Simulation summary

When AlGaO3 (P21, monoclinic) is calculated with PBEsol, the average volume per atom is 13.9 Å^3/atom. We ran LDA (VWN) on OPbS (P4/nmm, tetragonal) and found that its DOS within ~0.2 eV of EF is 0.769 states/eV per atom. When FeNi2Rh (Fm-3m, cubic) (on the lattice of FeCoNi2) is calculated with PBE (remark: doubtful: the run may have ended in a false, metastable or unconverged electronic or spin state), the DOS within ~0.2 eV of EF is 1.695 states/eV per atom, the mean magnitude of the group velocity on the Fermi surface is 2.513 10⁵ m/s and the highest spin magnetic moment among all atomic sites is 0.001 μB. When ordered In0.5Al0.5Sb (Pmn21, orthorhombic) (-1.5% biaxial strain in the (100) plane) is calculated with WC, the calculated direct gap Eg,dir is 0.454 eV.